DFT results

| Formula | Space group | Case | Theory | Remark | Substitution energy [eV] |
|---|---|---|---|---|---|
| YPtSb | F-43m | As substituting for Sb, 1 in 8 | PBE | - | 0.35 |
| Al3B5N8 | Cm | Zn substituting for Al (site 1 of 3), 1 in 6 | PBEsol | - | 3.85 |
| PdSe₂ (palladium diselenide) | No. 205 | substitutional Br impurity at the Se site, 1 out of 16 | rVV10 | - | -0.04 |
| Zn₅S₄Te | No. 8 | substitutional Se impurity at the S site (site 2 of 4), 1 out of 12 | TPSS | doubtful: it includes the strain energy of another functional's geometry | 0.15 |
| LaRu₃B₂ | No. 191 | substitutional C impurity at the B site, 1 out of 12 | PBE | - | 0.94 |
| MoS₂ (molybdenum(IV) sulfide) | - | substitutional P impurity at the S site in a sheet, 1 out of 24 | PBEsol | - | 2.09 |
| HfTi₂N₃ | No. 164 | substitutional Sn impurity at the Ti site, 1 out of 8 | MS2 | doubtful: it includes the strain energy of another functional's geometry | 6.51 |
| Sc₂In₂GaN₅ | No. 160 | substitutional C impurity at the N site (next to 3 In and 3 Sc), 1 out of 20 | PBEsol | - | 3.59 |
| CoNiSi₄ | No. 166 | substitutional Au impurity at the Ni site, 1 out of 4 | optB88-vdW | doubtful: it includes the strain energy of another functional's geometry | 2.31 |
| Hf3TiN4 | Pm-3m | Nb substituting for Ti, 1 in 4 | PBEsol | - | 1.29 |
| Ga₅AlN₃P₃ | No. 156 | substitutional O impurity at the N site (next to 4 Ga), 1 out of 12 | PBE+D3(BJ) | doubtful: it includes the strain energy of another functional's geometry | -1.69 |
| NbSiC2 | P3m1 | N substituting for C (next to 4 Si), 1 in 16 | PBE | - | -1.10 |
| antiperovskite Y₃TlC | - | substitutional In impurity at the Tl site, 1 out of 8 | MS2 | doubtful: it includes the strain energy of another functional's geometry | -0.12 |
| Si₃C₂Ge | No. 4 | substitutional B impurity at the C site (site 1 of 2), 1 out of 8 | PBE | doubtful: it includes the strain energy of another functional's geometry | 0.22 |
| Al₂NP | No. 156 | substitutional Se impurity at the P site, 1 out of 9 | SCAN | doubtful: it includes the strain energy of another functional's geometry | 0.43 |
| LiCa2Tl | Fm-3m | Zn substituting for Tl, 1 in 8 | PBEsol | - | 1.01 |
| SiGe₃ | No. 115 | substitutional P impurity at the Si site, 1 out of 8 | MACE-MPA-0 (machine-learned potential) | - | -0.06 |
| PtPdSi2 | Pmc21 | As substituting for Si (next to 4 Pd, 2 Pt and 2 Si), 1 in 16 | MACE-MPA-0 (machine-learned potential) | - | 0.66 |
| MgCuO₂ | No. 11 | substitutional Ag impurity at the Cu site (site 2 of 2), 1 out of 8 | rev-vdW-DF2 | doubtful: it includes the strain energy of another functional's geometry | 0.88 |
| Ge₃Si₅ | No. 6 | substitutional Al impurity at the Si site (site 5 of 5), 1 out of 20 | PET-OMAD-S (machine-learned potential) | - | 0.41 |
| CdIn₂O₄ (cadmium indium oxide) | No. 141 | substitutional Zr impurity at the In site, 1 out of 8 | PBE | - | -4.43 |
| Sb₄Se₃Te₃ | No. 2 | substitutional Si impurity at the Sb site (site 1 of 2), 1 out of 12 | PET-OMAD-S (machine-learned potential) | doubtful: it includes the strain energy of another functional's geometry | 0.54 |
| Ba₃SrH₆N₂Se₁₂ | No. 174 | substitutional S impurity at the Se site (2-fold site), 1 out of 12 | revPBE+D3(BJ) | doubtful: it includes the strain energy of another functional's geometry | -0.53 |
| Sn2Si3C2Ge3 | Cm | In substituting for Sn (3-fold site), 1 in 6 | r2SCAN | - | -0.47 |